a free-standing (001) slab of monoclinic (P21/c) HfO2 with 6 cation layers (2 Sm_Hf and 1 V_O in a bare 2×1 cell of 53 Å², dopants in the first subsurface cation layer) was studied in r2SCAN on r2SCAN+rVV10 geometries (remark: the same calculation in r2SCAN+rVV10 missed its lab check; includes a move of the O vacancy to the surface; the doped film is only metastable with the dopants in the middle), where its segregation energy from the film's middle (negative if favorable) equals -0.373 eV per Sm.